When the initial uptake of MoO2Cl2 after the inhibitor pivalic acid (100 Pa; a layer with a one-molecule gap in each cell wherever it stays) on Mo(110) (bare) against a-Si<sub>3</sub>N<sub>4</sub> terminated by NH<sub>2</sub> at 4.3 per nm² and NH at 4.3 per nm² (at 10 Pa precursor) is calculated with transition-state theory on rev-vdW-DF2//r²SCAN+rVV10 (no better than guessing on published processes) (remark: this method missed its lab check on sticking probabilities; first steps on ideal surfaces, not a film's selectivity; one patch of a glass that a learned potential made; the slab has a lower form; this approach missed its lab check on selectivity), the log10 of the uptake rate ratio of Mo(110) to Si<sub>3</sub>N<sub>4</sub> at 250 °C is 11.2.